Calculated properties

When rhombohedral Al6 Pt1 Si4 Tb2 (#166) is calculated with r2SCAN, the energy below which phonons contribute half of the electrical resistivity at 77 K is 13 meV.
We ran r²SCAN+U on trigonal PtFeBiO$_{6}$ (P$\bar{3}$1c) (for T = 300 K) and found that its median mean free path (MFP) of heat-conducting phonons is 64 nm, its median v$_{g}$ of heat-carrying phonons is 2.7 km/s and its median phonon lifetime (heat-carrying modes) is 22 ps.
We ran r2SCAN on tetragonal In$_{5}$Ti$_{2}$ (P4/mbm) and found that its Ti RMS displacement per axis at 298 K is 0.079 Å and its In RMS displacement per axis at 298 K is 0.090 Å.
We ran r²SCAN + spin-orbit coupling on p-type carriers in monoclinic CuAlS$_{2}$O$_{8}$ (C2/m) (remark: The holes are so heavy that they may hop rather than move in bands, which the calculation assumes) and found that its highest power factor normalised by the relaxation time at 300 K is 5.3 ×10¹⁰ W/(m K² s), its highest power factor normalised by the relaxation time at 600 K is 3.6 ×10¹⁰ W/(m K² s) and its highest power factor normalised by the relaxation time at 900 K is 2.6 ×10¹⁰ W/(m K² s).
When LiScS2 (R-3m) is calculated with r2SCAN, the frequency of the highest polar LO mode is 404 1/cm.
When cubic Rh$_{7}$Sc$_{4}$Ge$_{6}$ (Im$\bar{3}$m) is calculated with r2SCAN, the resistivity temperature coefficient α at 300 K is 0.37 % per K, the electrical resistivity at 77 K is 5.8 μΩ cm, the resistivity of a 8 nm nanowire along the most favorable of the three axes at 300 K is 64 μΩ cm, the electronic mean free path λ at T = 300 K weighted by contribution to the current is 5.5 nm, the Drude relaxation time at 300 K is 14 fs and the electronic thermal conductivity from the Wiedemann–Franz law at 300 K is 17 W m-1 K-1.
We ran r2SCAN on PrZr2F11 (Ibam) (at 300 K) and found that its third-order force as a percentage of the second-order force for classical thermal displacements is 17, its percentage contribution of four-phonon processes to the scattering of heat-carrying phonons is 27 and its 100 × κ$_{C}$/(κ$_{P}$ + κ$_{C}$) is 47.
When free carriers (electrons) in rhombohedral BiLuBa$_{2}$O$_{6}$ (R$\bar{3}$) is calculated with r²SCAN + spin-orbit coupling, the Seebeck coefficient α for a doping density of 1e+18/cm³ at 300 K is -366 μV K⁻¹, the Seebeck coefficient α for a doping density of 1e+19/cm³ at 300 K is -180 μV K⁻¹, the Seebeck coefficient α for a doping density of 1e+20/cm³ at 300 K is -63 μV K⁻¹ and the Seebeck coefficient α for a doping density of 1e+21/cm³ at 300 K is -37 μV K⁻¹.